First-principles data

## scheelite-type LuVO4 [I41/a], -1.2% biaxial strain in the (110) plane
r2SCAN results
static k value: 15.9

## Ga5AlP4Sb2 [Pmm2]
PBEsol results
computed smallest valence-to-conduction band gap at the same k-point: 0.338 eV

## V2Cu3Pd3 [C222]
r2SCAN results
remark: not the ground state
net spin moment: 0.48 μB/atom

## Ag$_{2}$TeI$_{6}$ [#148]
rVV10 results
bulk modulus: 21 GPa

## Hg$_{2}$SeTe [#156]
MACE-MPA-0 (machine-learned potential) results
formation energy per atom: -0.19 eV per atom

## BaMg [#123]
HISS results
computed energy band gap: 0.00 eV

## Mg$_{3}$ZnS$_{3}$Te [#160], at the lattice parameters of Cd$_{3}$ZnS$_{3}$Te
r2SCAN results
computed energy band gap: 2.24 eV

## PtPd$_{3}$Ge$_{2}$Si$_{2}$ [#38]
PBEsol results
bulk modulus: 164 GPa

## CsRbSbF$_{5}$ [#38], biaxial ε$_{∥}$ = -1.6%, (100) plane
PBEsol results
static k value: 8.3

## CsBeAs [#129]
r2SCAN results
computed energy band gap: 1.00 eV

## AuGeTaO$_{5}$ [#15], at the lattice parameters of AgGeTaO$_{5}$
PBEsol results
remark: without LO-TO splitting
maximum zone-center phonon frequency (no LO-TO splitting): 902 1/cm

## Ni$_{2}$CuAl$_{3}$ [#164], at the lattice parameters of Pd$_{2}$CuAl$_{3}$
PBEsol+DMFT results
largest long-lived d-shell local moment in the paramagnetic state: 0.034 μ_B
largest instantaneous d-shell moment m$_{inst}$: 0.941 μ_B
mass enhancement factor: 1.136